{"compound": "tetragonal ScGeMoO6", "space_group": "P42nm, no. 102", "system": "at T = 300 K", "method": "r2SCAN+U", "upper cut-off frequency enclosing 50% of the integrated spectral thermal conductivity κ(ω) [cm-1]": 91, "upper cut-off frequency enclosing 90% of the integrated spectral thermal conductivity κ(ω) [cm-1]": 240}